Simulation summary

compound; symmetry; system; theory; result
Zr2N; P42/mnm; on the lattice of Ti2N; WC; N(E) within ~0.2 eV of E_F 0.513 states/eV per atom
Ga2Te2Se; Cm; -; r2SCAN+D3(BJ); "mass density 5.281 g cm⁻³; mean NN distance 2.537 Å; cell length a 14.62 Å; cell parameter along the b axis 3.914 Å; unit-cell parameter c 10.54 Å; ∠(a, c) of the conventional cell 99.05 degrees"